{"compound": "otherwise Br-covered Si(001)-2×1", "system": "reaction Si2H6(g) → SiH3* + SiH3* (dissociative adsorption) at the two atoms of one dimer (bare Si and bare Si), 2.36 nm² cell", "method": "transition-state theory on HSE06-D3(BJ)//r2SCAN+rVV10 with a CCSD(T) cluster correction", "remark": "r2SCAN+rVV10 missed its lab check on barriers", "log10(k/s⁻¹) from the adsorbed state at 800 °C": 8.1, "log10(k/s⁻¹) from the adsorbed state at 1000 °C": 8.8}
{"compound": "OH-terminated SiO2(101) (α-cristobalite, single silanols, 4.9 OH nm⁻²)", "system": "etch step (*O)3Si(NH2) + HF(g) + H2O(g) → (*O)3SiF + H2O(g) + NH3(g) (HF replacing NH2, with H2O as the proton's relay), supercell cross-section 1.63 nm²", "method": "transition-state theory on rev-vdW-DF2//r2SCAN+rVV10", "remark": "r2SCAN+rVV10 missed its lab check on barriers; the products lie above the transition state", "log10(k/s⁻¹) for barrier crossing from the adsorbed state at 25 °C": 3.5, "log10(k/s⁻¹) for barrier crossing from the adsorbed state at 250 °C": 6.8, "log10(k/s⁻¹) for barrier crossing from the adsorbed state at 600 °C": 8.5}